DFT results

* LaAgSi (space group I41md), on the lattice of LaZnSi: HSE03 DOS within ~0.2 eV of E_F 0.622 states/eV per atom
* Cs2CdH4 (space group I4/mmm, #139): PET-MAD-S 1.6+D3(BJ) (machine-learned potential) heat of formation -0.18 eV atom⁻¹
* Ni3In (space group I4/mmm, #139): DFT (PBEsol) elastic constant C13 167.2 GPa, elastic constant C33 207.5 GPa, elastic constant C44 93.72 GPa, direction-averaged ω_p 4.307 eV, in-plane Drude plasma frequency 3.919 eV, unscreened plasma frequency along c 4.993 eV
* Tl2PbCl6 (space group P-3m1, #164): DFT (PBEsol) lowest q = 0 optical phonon frequency ν_opt (minus sign if imaginary) -35.85 cm⁻¹
* Rh2CuAl3 (space group P4/mmm, #123): DFT (PBEsol) resistivity ρ at 300 K 6.7 μΩ-cm
* ordered Ga0.75Al0.25As (space group Cm, #8), with the lattice vectors of Ga3AlP4: DFT (PBEsol) (remark: without LO-TO splitting) highest optical phonon frequency at Γ 405 cm⁻¹
* HSbS2 (space group C2/m, #12), under biaxial strain of +1.6% in the (010) plane: rVV10 (remark: without LO-TO splitting) highest optical phonon frequency at Γ 2497 cm⁻¹
* Ag3Zn (space group Pm-3m, #221): DFT (r2SCAN) average volume per atom 16.5 Å3/atom
* Rb2Pt3Te4 (space group Fmmm, #69): DFT-LDA effective mass of electrons 0.41 m0
* Sr2YAgSe4 (space group P2/m, #10): hybrid DFT (HSE06) max. Γ phonon freq. (computed cell) 194.4 cm⁻¹
* Al3As2Sb (space group P3m1, #156), under biaxial strain of +1% in the (0001) plane: DFT (r2SCAN) computed direct band gap 1.129 eV
* CuPSe (space group Pmn21, #31): DFT (PBEsol) resistivity ρ at 300 K 29.2 μΩ-cm